Simulation summary

When CsPCl6 in R-3m is calculated with r2SCAN, the ΔEf is -1.09 eV per atom.
When CeIrAl in Pnma is calculated with r2SCAN, the ΔEf is -0.93 eV per atom.
When Ca5UC4 in C2 is calculated with PBE, the ΔEf is 0.21 eV per atom.
We ran r²SCAN+rVV10 on AgBi2O2I3 in P4/nmm and found that its ΔEf is -0.88 eV per atom.
When VReTcP in I-4 is calculated with r2SCAN, the ΔEf is -0.52 eV per atom.
When RbNbO3 in P4mm is calculated with r2SCAN, the ΔEf is -2.71 eV per atom.
When Zr5Sb4 in P63/mcm is calculated with r2SCAN, the ΔEf is -0.78 eV per atom.
When NaMnAlAs2 in P-4m2 is calculated with r2SCAN, the ΔEf is -0.57 eV per atom.
We ran r2SCAN on EuPS3 in P21/c and found that its ΔEf is -1.29 eV per atom.
We ran r²SCAN+U on Li2MnSn3O8 in P21/c and found that its ΔEf is -1.98 eV per atom.
We ran PBE on LiMgSn in P-6m2 and found that its ΔEf is -0.21 eV per atom.
When CsInI2 in R-3m is calculated with r²SCAN+rVV10, the ΔEf is -1.09 eV per atom.
When WMo2Rh6Zn in P21/m (ISPIN = 1) is calculated with r2SCAN, the ΔEf is -0.23 eV per atom.
When Na2TlFe3O6 in P1 is calculated with r2SCAN, the ΔEf is -1.58 eV per atom.
When La3BN2(CN2)3 in P2/m is calculated with r2SCAN, the ΔEf is -1.00 eV per atom.
When EuSO4 in I-42m is calculated with r²SCAN+rVV10, the ΔEf is -2.39 eV per atom.